We ran r2SCAN molecular dynamics on the recoil ejection of N from the surface of bare cubic TaN(100) (kick 50° from the outward normal at a random open azimuth to the outermost N, which has 5 N-Ta bonds to the surface, 0.77 nm² cell at 0 K, single trajectory after a 11.22 eV recoil) and found that its kinetic energy of the N along the normal (at 74.46 fs) is 0.42 eV.